Q: What does DFT (r2SCAN) give for Cd2HgS2Te in Imm2 (+3% biaxial strain in the (010) plane, other dimensions held)?
A: The strain energy is 17.74 meV per atom and the mean in-plane normal stress in the tension-positive convention is 3.120 GPa.